Bi_Sb in Pt5SnSb (P4/mmm, tetragonal) (substituted fraction x = 1/4) was studied in PBEsol, where its energy of substitution equals 1.04 eV.
Within r2SCAN+rVV10, Zn substituting for V in YVO4 (I41/amd) (1 in 8) is found to have an energy of substitution of 10.97 eV.
Pb_In (site 3 of 5) in In5Ga2P7 (P1, triclinic) (substituted fraction x = 1/10) was studied in PBEsol+D3(BJ) (remark: doubtful: it includes the strain energy of another functional's geometry), where its energy of substitution equals 1.59 eV.
Within r2SCAN, S substituting for Te (site 1 of 2) in La8PtAs3Te4 (R-3m) (1 in 8) is found to have an energy of substitution of -0.56 eV.
Zn_Ga (site 4 of 7) in Ga7AlP2As6 (R3m, rhombohedral) (substituted fraction x = 1/21) was studied in HSE06 (remark: doubtful: it includes the strain energy of another functional's geometry), where its energy of substitution equals 1.09 eV.
Within WC, Sb_Se in Y2CSe (P63/mmc, hexagonal) (substituted fraction x = 1/8) (remark: doubtful: it includes the strain energy of another functional's geometry) is found to have an energy of substitution of 3.11 eV.
Te_As in Li2ThAs2 (P-3m1, trigonal) (substituted fraction x = 1/18) was studied in PBEsol (remark: doubtful), where its energy of substitution equals 0.00 eV.
Cl substituting for S (site 3 of 3) in Zn5S3Te2 (R3m) (1 in 12) was studied in HSE06, where its energy of substitution equals 1.55 eV.
Within PET-OMat-S (machine-learned potential), Pb_In in ordered In0.5Ga0.5Sb (Pmc21, orthorhombic) (substituted fraction x = 1/8) is found to have an energy of substitution of 0.71 eV.
Ge_P (site 1 of 2) in Al5P2As2Sb (Cm, monoclinic) (substituted fraction x = 1/10) was studied in PET-MAD-S 1.6+D3(BJ) (machine-learned potential), where its energy of substitution equals 2.03 eV.
Within PET-OMat-S (machine-learned potential), Bi_Te (site 1 of 3) in In4SSe2Te3 (Cm, monoclinic) (substituted fraction x = 1/9) (remark: doubtful: it includes the strain energy of another functional's geometry) is found to have an energy of substitution of 0.97 eV.
Bi_Si in thortveitite (scandium disilicate) (C2/m, monoclinic) (substituted fraction x = 1/8) was studied in r2SCAN+D3(BJ) (remark: doubtful: it includes the strain energy of another functional's geometry), where its energy of substitution equals 8.60 eV.
Within PET-OMAD-S (machine-learned potential), Ga substituting for Zn in AuCu2Zn (P4/mmm) (1 in 8) is found to have an energy of substitution of 0.04 eV.
In_Ge (9-fold site) in Y5Ge3 (Fmmm, orthorhombic) (substituted fraction x = 1/12) was studied in HSE06, where its energy of substitution equals 1.21 eV.
Pb_Sn in Rh7Sn (Fm-3m, cubic) (substituted fraction x = 1/4) was studied in r2SCAN+SOC, where its energy of substitution equals 1.45 eV.
Within r2SCAN, S_Se (site 3 of 4) in Pb2SnSe3 (P2/m, monoclinic) (substituted fraction x = 1/12) (remark: doubtful: the cells may differ in a second way, such as a distortion that only some of them made, so their differences needn't come from the stated change) is found to have an energy of substitution of -0.05 eV.
Within r2SCAN+SOC, Hg_In in Y4Zn3In (R-3m, rhombohedral) (substituted fraction x = 1/4) (remark: doubtful: it includes the strain energy of another functional's geometry) is found to have an energy of substitution of -0.09 eV.
Ba_La in CaLa2CoBi (P2/m, monoclinic) (substituted fraction x = 1/12) was studied in r2SCAN, where its energy of substitution equals 0.64 eV.
Within vdW-DF2, Mg substituting for In (next to 9 In) in CoIn8 (P31m) (1 in 24) (remark: doubtful: it includes the strain energy of another functional's geometry) is found to have an energy of substitution of -0.32 eV.
Ru_Ir (site 2 of 3) in Sc3Ir2Ni (P-3m1, trigonal) (substituted fraction x = 1/12) was studied in PBEsol, where its energy of substitution equals 0.66 eV.
Sb_S in RhSnS (P-1, triclinic) (substituted fraction x = 1/12) was studied in PBEsol, where its energy of substitution equals 1.20 eV.
Sr_Nb in cation-ordered rock-salt lithium orthoniobate (substituted fraction x = 1/4) was studied in SevenNet-0+D3(BJ) (machine-learned potential), where its energy of substitution equals 8.31 eV.
Within SevenNet-0 (machine-learned potential), Pb_Al in La3Al2O7 (I4/mmm, tetragonal) (substituted fraction x = 1/8) is found to have an energy of substitution of 6.08 eV.
In_Sc (12-fold site) in Sc3AsTe (P21/m, monoclinic) (substituted fraction x = 1/18) was studied in PET-MAD-S 1.6 (machine-learned potential), where its energy of substitution equals 0.74 eV.